DFT results

Crystal & Space group & Case & Theory & Remark & Result \\
\hline
CdGeN2 & - & (11-20) surface slab, ~8 Å thick, indexed on the ordered crystal's axes, outermost Cd replaced by Pb & DFT-PBEsol & - & ionization potential 4.7 eV \\
Cd2ZnTe3 & P3m1 & (11-20) slab, 9.2 Å thick & DFT (LDA) & - & computed smallest direct gap 1.372 eV \\
FePCl & Pmn21 & point defect S(Cl), 12.5% S substitution & DFT-PBE & - & lattice constant a 3.275 Å; lattice constant b 5.029 Å; lattice constant c 5.483 Å; mean distance from the doped site to its 3 nearest neighbours 2.321 Å; change in volume per atom -2.839 % \\
GeSiO4 & P21 & (100) slab, 4.4 Å thick & DFT-PBE & - & ionization potential 8.3 eV \\
CsCl-type NiAl & - & point defect Va(Ni)^{0}, 32-atom supercell & DFT-r2SCAN & - & density of states within about 0.4 eV of the Fermi level 0.411 states/eV per atom \\
GeSb2Te4 & R3m & 2D form, 1-layer slab & r2SCAN+rVV10 & doubtful & ionization potential 5.2 eV \\
Ge2Si5 & Cm & point defect Ge(Si)^{0} (site 2 of 10), in the germanium-rich limit, using a cell of 42 atoms & DFT-PBE & - & formation energy 0.1 eV \\
TaSiC2 & R3m & (11-20) slab, 6.4 Å thick & DFT-PBE & doubtful: it includes the strain energy of another functional's geometry & surface energy 1.9 J/m² \\
LiPt2Sn & P63/mmc & (10-10) surface, 7.8 Å film & r2SCAN+SOC & doubtful & density of states within about 0.2 eV of the Fermi level 0.418 states/eV per atom \\
HfZrC2 & R-3m & (11-20) slab, 5.0 Å thick & PET-MAD-S 1.6 (machine-learned potential) & - & surface energy 3.7 J/m² \\
HfTe2 & P-3m1 & - & PET-OMAD-S (machine-learned potential) & doubtful: it includes the strain energy of another functional's geometry & formation energy -0.8 eV per atom \\
MgHg2 & I4/mmm & (110) slab, 13.8 Å thick & DFT-PBE & - & density of states within about 0.2 eV of the Fermi level 0.345 states/eV per atom \\
β-Ge3N4 & P63/m & (0001) surface, 7.7 Å film & revPBE+D3(BJ) & doubtful: it includes the strain energy of another functional's geometry & surface energy 2.3 J/m² \\
SnO & Pmn21 & 2D form, 1-layer slab & PET-OMat-S+D3(BJ) (machine-learned potential) & - & cleavage energy 0.4 J/m² \\
monoclinic ZrO2 & - & point defect Va(O)^{0} (3-fold site), in the zirconium-rich limit, using a cell of 24 atoms & optB88-vdW & doubtful: it includes the strain energy of another functional's geometry & formation energy 1.0 eV \\
TiWO5 & Pmc21 & - & DFT-PBE & - & lattice constant a 3.493 Å; lattice constant b 5.572 Å; lattice constant c 11.93 Å \\
CrSiTe3 & - & 2D form & DFT-PBE & - & electron affinity 4.3 eV \\
SnSiO4 & Cmmm & (010) slab, 6.4 Å thick & DFT-PBE & - & electron affinity 5.8 eV \\
CdCl2 & R-3m & 2D form, 3L & DFT-HSE06 & - & electron affinity 4.0 eV \\
BiSbTe3 & - & 2D form & DFT (LDA) & - & computed widest gap near the Fermi level 0.717 eV; computed gap between filled and empty levels 0.717 eV \\
WCrO6 & P4cc & - & DFT-PBEsol & - & formation energy -1.8 eV per atom \\
β-HgS & - & (110) slab, 10.4 Å thick & DFT-PBEsol & - & electron affinity 5.0 eV \\
Al3SbAs2 & P3m1 & (11-20) surface, 6.3 Å film & DFT-PBE & - & ionization potential 5.1 eV \\
gray As & R-3m & Sn substituting for As, 1 in 32 & PBE+D3(BJ) & doubtful: it includes the strain energy of another functional's geometry & substitution energy 0.1 eV \\